DFT results

formula; space group; case; functional; remark; theoretical energy gap between occupied and unoccupied states [eV]
Ga₄In₂As₅Sb; P3m1, trigonal; neutral indium vacancy (next to 4 As), supercell of 36 atoms; r²SCANh; doubtful: the step to a band edge, which was taken from another method's bands, may not hold here; 0.000
tantalum niobium carbide TaNbC; C2/m, monoclinic; +1.5% biaxial strain in the (112̄0) plane; optB88-vdW; -; 0.000